DFT results

Au2PBi (space group I-42d) (on the lattice of In2PBi) was studied in HSE06, where its calculated band gap equals 0.00 eV. Within EV93, Ta8Nb2Pd (space group C2/m) (+1.6% uniaxial strain along [010]) is found to have a calculated band gap of 0.00 eV.